DFT results

We ran ωB97X-D3(BJ) on gaseous Mo(CO)5(N2) (name: pentacarbonyl(dinitrogen)molybdenum) and found that its maximum C-Mo-N angle is 180 degrees.